AcGaF6 [R-3m]
functional: r2SCAN+SOC
E$_{f}$: -3.73 eV/atom